Calculated properties

According to DFT-HSE06, a Cu substitutional on Ti in anatase (TiO2) (charge -2, spin 1/2, about C2v symmetry, nucleus: Cu with 6 O at 1.95 to 2.32 Å, part of the defect and with the most spin) (remark: not checked against measurements) has a ⁶³Cu quadrupole coupling constant CQ of 124 MHz and an EFG asymmetry parameter η of 0.42.

According to r²SCAN on HSE06 geometries, a Cu substitutional on Ti in tetragonal SrTiO3 [I4/mcm] (charge -2, spin 1/2, about C1 symmetry, nucleus: Cu with 6 O at 1.98 to 2.11 Å, part of the defect and with the most spin) (remark: not checked against measurements; some of the distortion may be the host's own) has a ⁶³Cu quadrupole coupling constant CQ of -128 MHz.

At the DFT-HSE06 level, a N substitutional on O complexed with an interstitial Cu atom in alpha-quartz SiO2 [P3221] (charge -1, spin 1/2, about C1 symmetry, nucleus: Cu with 1 N at 1.90 Å, 1 Si at 2.31 Å and 1 O at 2.36 Å, part of the defect and with the most spin) (remark: not checked against measurements; this charge is never the stable one) shows a ⁶³Cu quadrupole coupling constant CQ of 65.7 MHz and an EFG asymmetry parameter η of 0.36.

According to r²SCAN on HSE06 geometries, Zn on Si's site next to interstitial Cu in diamond cubic Si [Fd-3m] (charge +1, spin 1, about C3v symmetry, nucleus: Cu with 1 Zn at 2.34 Å and 6 Si at 2.55 to 2.58 Å, part of the defect, 2.58 Å from the atom with the most spin) (remark: not checked against measurements; the ground state is unsure; probably depends on the cell's size) has a ⁶³Cu quadrupole coupling constant CQ of -0.56 MHz.

At the DFT-HSE06 level, a Cu substitutional on Hf in monoclinic HfO2 [P21/c] (charge -2, spin 1/2, about C1 symmetry, nucleus: Cu with 4 O at 1.91 to 2.11 Å, part of the defect and with the most spin) (remark: not checked against measurements) shows a ⁶³Cu quadrupole coupling constant CQ of 74.8 MHz and an EFG asymmetry parameter η of 0.43.

At the DD-PBE0 on HSE06 geometries level, a Cu substitutional on Zr in monoclinic ZrO2 (charge 0, spin 1/2, about C1 symmetry, nucleus: Cu with 4 O at 1.81 to 1.89 Å, part of the defect, 3.07 Å from the atom with the most spin) (remark: not checked against measurements) shows a ⁶³Cu quadrupole coupling constant CQ of 95.3 MHz.

At the PBEsol on HSE06 geometries level, Cu on Si's site in Si2N2O [Cmc21] (charge 0, spin 3/2, about C1 symmetry, nucleus: Cu with 1 O at 1.81 Å and 3 N at 1.87 to 1.89 Å, part of the defect and with the most spin) (remark: not checked against measurements) shows a ⁶³Cu quadrupole coupling constant CQ of 21.6 MHz.

According to DFT-HSE06, Cu on C's site in C [Fd-3m] (charge +1, spin 1, about C3v symmetry, nucleus: Cu with 7 C at 1.79 to 2.48 Å, part of the defect and with the most spin) (remark: not checked against measurements) has a ⁶³Cu quadrupole coupling constant CQ of -93.3 MHz and an EFG asymmetry parameter η of 0.00.

At the r²SCAN on HSE06 geometries level, a Cu substitutional on Zn complexed with a F substitutional on O in wurtzite ZnO (charge +1, spin 1/2, about Cs symmetry, nucleus: Cu with 3 O at 1.87 to 1.90 Å, part of the defect and with the most spin) (remark: not checked against measurements) shows a ⁶³Cu quadrupole coupling constant CQ of 44.8 MHz.

At the DFT-HSE06 level, a Cu substitutional on In in c-In2O3 (charge 0, spin 1, on the In site with 6 O at a mean 2.18 Å, about S6 symmetry, nucleus: Cu with 6 O at 2.05 to 2.06 Å, part of the defect and with the most spin) (remark: not checked against measurements) shows a ⁶³Cu quadrupole coupling constant CQ of 4.79 MHz and an EFG asymmetry parameter η of 0.00.

At the DD-PBE0 on HSE06 geometries level, a Cu substitutional on Ge in rutile GeO2 (charge -1, spin 1, about D2h symmetry, nucleus: Cu with 6 O at 1.94 to 1.96 Å, part of the defect and with the most spin) (remark: not checked against measurements) shows a ⁶³Cu quadrupole coupling constant CQ of -12.0 MHz.

According to DFT-HSE06, a Cu substitutional on Ga in hexagonal GaN (charge -1, spin 1/2, about Cs symmetry, nucleus: Cu with 4 N at 1.96 to 2.05 Å, part of the defect and with the most spin) (remark: not checked against measurements) has a ⁶³Cu quadrupole coupling constant CQ of -149 MHz and an EFG asymmetry parameter η of 0.14.

At the DFT-HSE06 level, a Cu substitutional on Ga in β-Ga2O3 [C2/m] (charge 0, spin 1, on the Ga site with 6 O at a mean 2.00 Å, about Cs symmetry, nucleus: Cu with 6 O at 1.94 to 2.05 Å, part of the defect and with the most spin) (remark: not checked against measurements) shows a ⁶³Cu quadrupole coupling constant CQ of 4.97 MHz and an EFG asymmetry parameter η of 0.76.